Sc$_{2}$InGaO$_{6}$ in Cm by SevenNet-0 (machine-learned potential) -> formation energy from the elements -2.60 eV/atom
Cu$_{2}$PbSnSe$_{5}$ in P3m1 by MACE-MPA-0 (machine-learned potential) (remark: doubtful: it includes the strain energy of another functional's geometry) -> formation energy from the elements -0.19 eV/atom
NiMn$_{3}$O$_{7}$ in R-3 by PBE+U -> formation energy from the elements -1.70 eV/atom
NbWCP in Pmma by DFT (PBE) (remark: doubtful: it includes the strain energy of another functional's geometry) -> formation energy from the elements -0.18 eV/atom
IrNiSi2 in P4mm by PET-OMat-S (machine-learned potential) -> formation energy from the elements -0.48 eV/atom
HfZr$_{2}$O$_{6}$ in P-3m1 by DFT-LDA (remark: doubtful: it includes the strain energy of another functional's geometry) -> formation energy from the elements -3.95 eV/atom
NaBeAs in P6$_{3}$/mmc by DFT (PBE) -> formation energy from the elements -0.39 eV/atom
InAuAl2P4 in Pmm2 by DFT (PBEsol) -> formation energy from the elements -0.21 eV/atom
WTiSi$_{2}$ in P-6m2 by MACE-MPA-0 (machine-learned potential) -> formation energy from the elements -0.22 eV/atom
Pb2TiSiO6 in P4/mmm by SevenNet-0 (machine-learned potential) -> formation energy from the elements -2.08 eV/atom
RuRhAl$_{2}$ in P4/mmm by DFT (PBEsol) -> formation energy from the elements -0.90 eV/atom
YTiO$_{3}$ in R-3c by DFT (PBEsol) -> formation energy from the elements -3.28 eV/atom
MoSeS in P-6m2 by PET-MAD-S 1.6+D3(BJ) (machine-learned potential) -> formation energy from the elements -0.90 eV/atom
MgZnCl4 in P-4m2 by rev-vdW-DF2 -> formation energy from the elements -1.61 eV/atom
ZnSe (zinc selenide) in P6$_{3}$/mmc by DFT (PBE) -> formation energy from the elements -0.39 eV/atom [experiment: ZnSe (α, F-43m): formation enthalpy -170.5 kJ/mol, or -0.8836 eV/atom (298.15 K, third-law evaluation, transpiration vapour pressure)]
Pt$_{3}$Se$_{4}$Te$_{2}$ in P3m1 by rVV10 -> formation energy from the elements -0.34 eV/atom